Simulation summary

RuCoAl (001) (Cmcm, orthorhombic), 10.6 Å film / PET-OMat-S (machine-learned potential) / surface energy: 1.75 J/m²
Na<sub>2</sub>CdSTe (11-20) (P3m1, trigonal), 4.6 Å film / MS-PBEl (remark: doubtful: it includes the strain energy of another functional's geometry) / surface energy: 0.22 J/m²
TiNbWAl (110) (F-43m, cubic), 4.5 Å film / DFT (LDA) (remark: doubtful: it includes the strain energy of another functional's geometry) / surface energy: 2.55 J/m²
NiAuSn<sub>6</sub> (10-10) (R-3, rhombohedral), 5.5 Å film / DFT (PBEsol) / surface energy: 0.49 J/m²
Mg3Y2Au4 (P-3m1), (10-10) surface, 16.4 Å film / MS0 (remark: doubtful: it includes the strain energy of another functional's geometry) / surface energy: 1.05 J/m²
NbPdSi (010) (Pnma, orthorhombic), 9.4 Å film / PET-OMAD-S (machine-learned potential) / surface energy: 2.45 J/m²
Pt<sub>3</sub>Al (311) (Pm-3m, cubic), 3.5 Å film / HISS (remark: doubtful: it includes the strain energy of another functional's geometry) / surface energy: 2.21 J/m²
Ba<sub>2</sub>CuO<sub>4</sub> (001) (I4/mmm, tetragonal), 19.1 Å film / r2SCAN+D3(BJ)-ATM (remark: doubtful) / surface energy: 0.53 J/m²
Ta4CoP (P4/mcc), (101) surface, 3.8 Å film / SevenNet-l3i5 (machine-learned potential) / surface energy: 2.07 J/m²
Ca<sub>2</sub>CdSbBi (100) (Cmc2<sub>1</sub>, orthorhombic), 7.0 Å film / hybrid DFT (HSE06) (remark: doubtful: it includes the strain energy of another functional's geometry) / surface energy: 0.76 J/m²
ScV2Ga4 (I4/mmm), (101) surface, 4.0 Å film / DFT (PBEsol) / surface energy: 1.64 J/m²
ScIrAl<sub>2</sub> (001) (Cmcm, orthorhombic), 10.5 Å film / r2SCAN+SOC / surface energy: 1.70 J/m²
La<sub>3</sub>ScO<sub>6</sub> (010) (Amm2, orthorhombic), 18.7 Å film / r2SCAN+D3(BJ) / surface energy: 1.71 J/m²
Hf3ZnGa3 (C2/m), (100) surface, 9.5 Å film / DFT (r2SCAN) / surface energy: 1.87 J/m²
Ti<sub>2</sub>NbMoC<sub>4</sub> (11-20) (R-3m, rhombohedral), 7.7 Å film / DFT (LDA) (remark: doubtful: it includes the strain energy of another functional's geometry) / surface energy: 3.72 J/m²
Mg<sub>2</sub>Pb<sub>2</sub>SnS<sub>5</sub> (11-20) (R3m, rhombohedral), 3.9 Å film / PET-OMat-S (machine-learned potential) / surface energy: 0.15 J/m²
Pt<sub>2</sub>NiCuAl<sub>6</sub> (010) (Cm, monoclinic), 8.3 Å film / SevenNet-0 (machine-learned potential) / surface energy: 1.01 J/m²
MgZr<sub>3</sub>Rh<sub>4</sub> (11-20) (R-3m, rhombohedral), 11.4 Å film / SevenNet-l3i5 (machine-learned potential) / surface energy: 1.15 J/m²
NbMoPd<sub>4</sub> (110) (Pmmm, orthorhombic), 9.0 Å film / MS0 (remark: doubtful: it includes the strain energy of another functional's geometry) / surface energy: 2.03 J/m²
InBi (100) (I4/m, tetragonal), 12.0 Å film / PET-OMAD-S (machine-learned potential) / surface energy: 0.32 J/m²
In<sub>2</sub>SeS (100) (P2/m, monoclinic), 9.3 Å film / HSE03+SOC (remark: doubtful: it includes the strain energy of another functional's geometry) / surface energy: 0.44 J/m²
Pd<sub>3</sub>Se (110) (Cmcm, orthorhombic), 13.6 Å film / PET-MAD-S 1.6 (machine-learned potential) / surface energy: 1.11 J/m²
Fe4Ge (I4/m), (110) surface, 8.7 Å film / DFT (r2SCAN) (remark: doubtful: it includes the strain energy of another functional's geometry) / surface energy: 2.73 J/m²
MnPt3 (P63/mmc), (0001) surface, 9.0 Å film / PET-OMat-S (machine-learned potential) / surface energy: 1.47 J/m²